Formula & Space group & Case & Theory & Remark & Result \\
\hline
one Nb atom on free-standing graphene with a divacancy whose 4 rim atoms each carry one H & - & - & rev-vdW-DF2 on r2SCAN+rVV10 geometries & not checked against measurements; a trap on the path costs more to leave; leaving the opening costs more & barrier to pass through the sheet from where it lands 0.98 eV \\
bare TiN(100) & - & reaction [C6H6N]* + Zr(NMe2)4 → NMe2* + [C6H6N]Zr(NMe2)3* (Zr(NMe2)4 = tetrakis(dimethylamido)zirconium) at a full inhibitor layer of aniline (bound by aniline → C6H6N* + ½ H2; 4.5 per nm²), less one molecule per cell,, 1.78 nm² cell & r2SCAN+rVV10 & not checked against measurements; an unconfirmed saddle & transition-state energy (relative to the separated reactants) 0.72 eV; activation barrier (from the adsorbed state) 1.49 eV \\
bare ruthenium(0001) & - & RuO4 adsorbed on a full inhibitor layer of N,N-dimethylaniline (bound by PhNMe2 → C8H10N* + ½ H2; 1.9 per nm²), lateral cell area: 1.57 nm² & r2SCAN+rVV10 & - & shortest distance from the molecule's O to the surface's Ru 1.97 Å; height of the precursor's Ru above the undisturbed layer's top heavy atom 0.4 Å; net Bader charge of the adsorbed molecule -1.22 e \\
neutral C atom interacting with a neutral Pd atom in vacuum & - & lowest-energy electronic state found & scalar-relativistic r2SCAN & - & energy of the next electron configuration found above the lowest (1.2 Å apart) 0.49 eV; energy of the next electron configuration found above the lowest (1.3 Å apart) 0.38 eV; energy of the next electron configuration found above the lowest (1.4 Å apart) 0.27 eV; energy of the next electron configuration found above the lowest (1.5 Å apart) 0.17 eV \\
perovskite PbTiO3 & - & (001) film at +3% biaxial strain, space group Pmc21, pseudocubic axes a ≤ b & PBEsol on r2SCAN+rVV10 geometries & this method missed its lab check; functionals give different space groups & optical permittivity along a 6.91; optical permittivity along b 6.91; optical permittivity along c 7.35 \\
Mo adatom on Zr(0001) & - & - & r2SCAN+rVV10 & this method missed its lab check on barriers; functionals disagree on its spin; the slab's magnetism may be an artefact & hopping diffusion barrier in the easiest direction 0.158 eV; barrier for exchange with a surface atom 0.461 eV \\
Ni2Si & Pnma & Co on Ni's site, the 4c Ni site whose nearest neighbor is Si at 2.29 Å & DFT (PBEsol) & not checked against measurements & formation energy relative to that of Co's most stable site (extreme Ni-rich limit, where a native defect costs no energy) 0.00 eV; formation energy relative to that of Co's most stable site (extreme Si-rich limit, where a native defect costs no energy) 0.00 eV; formation energy relative to that of Co's most stable site (chemical potentials midway between their two extremes) 0.00 eV \\
gaseous TiCpMe3 & - & name: (cyclopentadienyl)trimethyltitanium & r2SCAN-D4//ωB97X-D3(BJ) & not checked against measurements & vertical ionization energy 8.53 eV; adiabatic ionization energy (the cation is rearranged) 6.49 eV; vertical electron affinity 0.08 eV; adiabatic electron affinity 0.52 eV; anion vertical detachment energy 0.80 eV \\
amorphous ternary oxide containing gallium and zinc in a mole ratio of 1 to 2 & - & Ga atom (bonded to 4 O; 3.93 Å from the defect) at an O vacancy (charge +2; the missing O was bonded to 1 Ga and 2 Zn; nearest metals Zn at 2.1 Å, Ga at 2.5 Å, Zn at 2.5 Å, Ga at 2.6 Å and Ga at 3.7 Å) & HSE06 on r2SCAN geometries & such values missed their lab check; a learned potential made the glass & quadrupole coupling C_Q of ⁷¹Ga -11.0 MHz \\
gas-phase electron-impact dissociative ionization e + PFBr2 → PFBr⁺ + Br + 2e & - & - & ωB97M-V//ωB97X-D3(BJ) & not checked against measurements & thermochemical threshold energy at 0 K 11.24 eV \\
Si(100)-(2×1), with one OH and one H on each dimer, and every OH on the same side of the row & - & C atom (in C12H33HfN4; bonded to 3 H and C; C-C 1.51 Å) of reacted Hf(NEtMe)4 (turned into C12H33HfN4 (with H from the slab, on O)), coverage 0.42 per nm² & r2SCAN ΔSCF on r2SCAN+rVV10 geometries & its lab check passed, but had no case like this; other products may be lower & core-level C 1s binding energy (from the vacuum level of the adsorbate-free surface, calibrated to one measured line) 289.74 eV \\
2H-WSe2 & P63/mmc & O on Se's site next to a vacancy of W, 2H polytype, at the measured lattice, charge -2, atom: Se with 2 W at 2.47 to 2.52 Å, 2.5 Å from the defect & PBEsol ΔSCF on r2SCAN geometries & such values missed their lab check, which had only other elements; the ground state's spin is unsure & core-level Se 3d binding-energy shift (relative to the perfect crystal) -1.70 eV \\